β-Ga2O3 (space group C2/m), sulfur atom occupying an oxygen lattice site neighboring a gallium-site vacancy, Ga site with 4 O neighbours at a mean 1.84 Å and O site with 3 Ga neighbours at a mean 1.87 Å, magnetic moment 0 μ_B at q = +3 and 1 μ_B at q = +2 by DFT-r2SCAN (remark: it has rearranged away from the named sites; the same atoms are lower as another defect; one charge is never the lowest (negative U); such energies were too low in their lab check) -> vertical photoionization energy (electron release from charge +2) 2.16 eV
CdTe (space group F-43m), in uniaxial strain normal to (100), lateral lattice held by DFT-r2SCAN -> strain energy (at 1.2% tensile strain) 0.8 meV/atom, strain energy (at 3% tensile strain) 5.0 meV/atom, strain energy (at 6% tensile strain) 19.4 meV/atom, strain energy (at 9% tensile strain) 42.7 meV/atom, strain energy (at 12% tensile strain) 74.1 meV/atom, strain energy (at 15% tensile strain) 112.8 meV/atom
amorphous In-Zn oxide (In:Zn = 1:1), O atom (bonded to 4 In; 2.86 Å from the defect) at interstitial H (charge +1; as a hydroxyl; nearest metals Zn at 2.2 Å, In at 2.6 Å, In at 2.7 Å, In at 2.7 Å and In at 2.9 Å) by HSE06 on r2SCAN geometries (remark: such values missed their lab check; a learned potential made the glass) -> quadrupole coupling C_Q of ¹⁷O -2.80 MHz
SiO2 on Si3N4, Si atom (bonded to 2 O at 1.61 to 1.64 Å, 1 N at 1.70 Å and 1 Si at 2.42 Å; 1.3 Å from the defect's centre; 0.1 Å into the amorphous Si3N4 from the interface) at an O vacancy (charge -1; spin moment 1 μB; 0.3 Å into the amorphous Si3N4 from the interface) in a stack by r2SCAN ΔSCF on HSE06 geometries (remark: atoms' shifts narrowly missed their lab check; one small model of the interface; the mean of any spin-split line; the carrier is trapped on other atoms nearby; the frozen core made Si's shifts 12% too large in test molecules) -> core-level Si 2p binding-energy shift (relative to the mean line inside the amorphous Si3N4 without the defect) -0.59 eV
alpha-cristobalite SiO2 (101) surface, single silanol coverage 4.9 /nm², reaction O-Mn(iPr-amd)* + HCOOH → O-Mn(O2CH)* + HiPr-amd (co-reactant's ligand exchange; following O-H* + Mn(iPr-amd)2 → O-Mn(iPr-amd)* + HiPr-amd; the grafted Mn is bonded to one O and one OH of the surface; iPr-amd = N,N'-diisopropylacetamidinato), 1.63 nm² surface cell by rev-vdW-DF2//r2SCAN+rVV10 (remark: r2SCAN+rVV10 missed its lab check on barriers; no saddle was found; the barrier from the intact adsorbed state is unknown) -> overall barrier (largest rise from any state to a later one, desorption included) 1.57 eV
distorted form of the adsorbate-free c-TaN(100) surface, surface Ta atom (bonded to 5 N, and to C of the adsorbate; 0.6 Å below the adsorbate-free surface's top heavy atom; one of 2 alike) beside reacted CF2 (split into C (on N and Ta) and 2 × F (on Ta)), coverage = 0.65/nm2 by r2SCAN ΔSCF on r2SCAN+rVV10 geometries (remark: its lab check passed, but had no case like this; the thin slab distorts; the surface is metastable, as it has a lower form; the slab is probably too thin, so it may be 0.4 eV off; its calibration, in a metal, may not carry over; other products may be lower) -> core-level Ta 4f7/2 binding energy (from the Fermi level, calibrated to one measured line) 24.05 eV
a-GaZnO (Ga:Zn = 2:1), Zn atom (bonded to 5 O; 2.55 Å from the defect) at interstitial H (charge -1; as a hydroxyl; nearest metals Zn at 2.4 Å, Ga at 2.4 Å, Ga at 2.4 Å, Zn at 2.5 Å and Ga at 2.6 Å) by HSE06 on r2SCAN geometries (remark: such values missed their lab check; a learned potential made the glass; metals trap two of the electrons; includes a lasting rearrangement of the glass) -> quadrupole coupling C_Q of ⁶⁷Zn 10.6 MHz
near-interface Ga_As in an Al2O3/GaAs(001) stack with an As-terminated GaAs surface, 1.5 Å into the GaAs from interface 2, the lower As-terminated (001) face of GaAs against Al2O3, at a site bonded to 1 Al + 1 As + 2 Ga by HISS (remark: one site in one model; includes a wider rearrangement of the stack; not converged with the cell's size; the same calculation in HSE06 missed its lab check) -> effective correlation energy U (charge +1) -0.09 eV, effective correlation energy U (charge 0) 0.36 eV
wurtzite AlN (space group P63mc), Tc on Al's site, net spin 0 μB at charge 0 and 1 μB at charge -1, in a metastable form at charge -1 by HSE06 + one-dimensional multiphonon theory (remark: from an extrapolated curve; such values missed their lab check badly, and real capture can be far faster) -> direct multiphonon capture cross-section at 300 K (electron capture at charge 0) 9.4e-18 cm², direct multiphonon capture cross-section at 150 K (electron capture at charge 0) 1.1e-17 cm², direct multiphonon capture cross-section at 450 K (electron capture at charge 0) 1e-17 cm², direct multiphonon capture coefficient at 300 K (electron capture at charge 0) 2e-10 cm³/s, activation energy of the capture cross-section near 300 K (electron capture at charge 0) 0.00 eV
SiC (space group F-43m), Cr_Si substitutional defect at a 90° Shockley partial with C core, Burgers vector 1/6⟨112⟩, line along ⟨110⟩, glide plane (111), core structure: glide set, with the double-period reconstruction, one defect per 12.3 Å of line by HSE06 on r2SCAN geometries (remark: not checked against measurements) -> most stable charge state (at the core, Fermi level at mid-gap) 0.00 e, most stable charge state (in the bulk, Fermi level at mid-gap) 0.00 e, transition level above the bulk valence band (0/-1, at the core) 1.75 eV, transition level above the bulk valence band (+1/0, in the bulk) 0.12 eV
the first transition state in the aqueous cleavage of the Si-N bond of Si(NHSiH3)(OH)2-NHSiH3 (a cluster model of silicon nitride) by HO2⁻ (keeping its O-O bond), 3 further explicit waters, etchant at 1 mol/L, associative path; at this point: Si-O forms by B3LYP-D4/C-PCM -> Si-N distance (bond to the leaving group) 1.728 Å, magnitude of the imaginary frequency 104 cm-1, Si-O distance (forming bond) 2.314 Å, angle between the forming bond and the bond to the leaving group 83 degrees
the a fault with a vector of about [0.65 -0.62 0.57], which began as the antiphase boundary on (2 3 1) with displacement vector 1/2[1 -1 1] in CsCl-type OsAl by r2SCAN + Landauer transport (remark: this method missed its lab check on pure metals' clean boundaries; it slid to another displacement vector as it relaxed) -> specific resistance 1.38 fΩ m², mean electron reflection probability 65.2 %, Landauer conductance per area 0.4739 ×10¹⁵ S/m²
hexagonal La2O3 (space group P-3m1), Ge on La's site next to a vacancy of O, charge +3, on the O site with 6 La at 2.73 Å and the O site with 4 La at 2.37 to 2.45 Å by DFT-r2SCAN -> Bader charge of La (one atom 3.5 Å from the defect's centre) 2.11 e, Bader charge of La (one atom 3.7 Å from the defect's centre) 2.09 e, Bader charge of O (one atom 3.8 Å from the defect's centre) -1.38 e, Bader charge of La (one atom 3.9 Å from the defect's centre) 2.10 e, Bader charge of O (one atom 4.3 Å from the defect's centre) -1.37 e, Bader charge of O (one atom 4.6 Å from the defect's centre) -1.34 e
interstitial nitrogen impurity just beneath the (100) face of rhodium, most favorable subsurface site in the top 2.15 Å for the most weakly adsorbed atom at a coverage of 5.2 N atoms per nm² (3 per supercell), the rest left on the surface by rev-vdW-DF2 -> vibrational frequency of N in the fixed host (lowest of three modes) 500 cm⁻¹, vibrational frequency of N in the fixed host (middle of three modes) 591 cm⁻¹, vibrational frequency of N in the fixed host (highest of three modes) 685 cm⁻¹
Ru2Al3 (space group I4/mmm), Ir migration by the vacancy mechanism, on Ru's site, paired with a vacancy of Ru by DFT-r2SCAN (remark: not checked against measurements; activation energies built on it missed their lab check) -> migration barrier (within the (001) plane) 3.55 eV, upper bound on the migration barrier (in all three dimensions) 6.91 eV, top of the highest hop in which the guest moves (above the lowest guest-vacancy pair) 3.55 eV
the reaction Ti(CH3)Cl3* → Ti(CH2)Cl3* + H* on Si/Ti-terminated C54-TiSi2(131) (axes a < b < c) by rev-vdW-DF2 (remark: a lower path, on which other bonds change too, may exist; it probably has a faster way to split) -> C-H distance in the transition state (breaking bond) 1.85 Å, magnitude of the transition state's imaginary frequency (rigid slab) 861 cm-1, net Bader charge on the adsorbate in the transition state -1.30 e, zero-point correction to the forward barrier -0.21 eV
reaction Hf(N(CH3)2)4(NH3)* → Hf(N(CH3)2)3(NH3)* + N(CH3)2* on Hf/N-terminated HfN(100) by optB88-vdW//rev-vdW-DF2 (remark: this method puts whole depositions too far uphill) -> reaction energy (each species adsorbed separately) -0.43 eV
CH3CH2CH3(ads) → CH3CH2CH2(ads) + H(ads) on Al/Cu-terminated η2-CuAl(001) in the b < c < a axis setting by RPBE//rev-vdW-DF2 (remark: not checked against measurements) -> reaction energy (each species adsorbed separately) 0.11 eV
rhombohedral LaAlO3 (space group R-3c), nitrogen atom occupying an oxygen lattice site neighboring an oxygen-site vacancy, charge -1, atom: O with 2 Al at 1.88 to 1.92 Å and 4 La at 2.52 to 2.81 Å, 2.7 Å from the defect by DFT-r2SCAN -> Bader charge of O (ground state) -1.56 e, change in the Bader charge of O (from the perfect crystal) -0.01 e
the reaction CH3CH2I* → CH2CH2I* + H* on Mo(110) precovered with 4.5 N(CH3)2 per nm², 1.12 nm² cell by RPBE//rev-vdW-DF2 (remark: the layer rearranges into a higher form than its reference, and a lower one may exist; a lower path, on which other bonds change too, may exist; the clean surface's value is doubtful; a reactant or product has no intact minimum) -> energy of the transition state less that on the clean surface, both relative to the gas 2.19 eV
gaseous ZrF4, name: zirconium tetrafluoride by binary-encounter-Bethe (BEB) theory on G0W0 levels//ωB97X-D3(BJ) (remark: not checked against measurements) -> peak total electron-impact ionization cross section 8.35 Å², electron energy at the peak of the ionization cross section 115 eV
amorphous In-Ga-Zn oxide (In:Ga:Zn = 2:1:1), 15 O atoms (those within 4 Å of the defect) at interstitial H (charge -1; as H on metal; nearest metals In at 1.8 Å, Ga at 1.9 Å, Ga at 2.7 Å, Ga at 3.2 Å and In at 3.2 Å) by DFT-r2SCAN (remark: not checked against measurements; a learned potential made the glass; the structure isn't a minimum in HSE06; usually not the lowest form at this charge; includes a lasting rearrangement of the glass; without the cell's charged background, about 0.2 eV higher per unit of positive charge) -> mean initial-state O 1s binding-energy shift (relative to the same atoms without the defect) -0.14 eV
gaseous N2O, name: nitrous oxide by G0W0@ωB97X-D3(BJ)//ωB97X-D3(BJ) -> binding energy of occupied level 1 (counted from the highest, with levels of like energy grouped) 12.9 eV, binding energy of occupied level 2 (counted from the highest, with levels of like energy grouped) 16.7 eV, binding energy of occupied level 3 (counted from the highest, with levels of like energy grouped) 19.2 eV
uncovered (110) face of tantalum, surface Ta atom (bonded to 10 Ta, and to Cl of the adsorbate; level with the adsorbate-free surface's top heavy atom; one of 5 alike) beside the adsorbed product of the step WCl5 → WCl4* + Cl*, coverage = 0.81/nm2 by r2SCAN ΔSCF on r2SCAN+rVV10 geometries (remark: its lab check passed, but had no case like this; the product may have lower forms) -> core-level Ta 4f7/2 binding energy (from the Fermi level, calibrated to one measured line) 21.99 eV, core-level Ta 4f7/2 binding-energy shift (relative to the substrate's own line) 0.42 eV, initial-state part of the Ta 4f7/2 shift (relative to the substrate's own line) 0.55 eV, final-state (screening) part of the Ta 4f7/2 shift (relative to the substrate's own line) -0.13 eV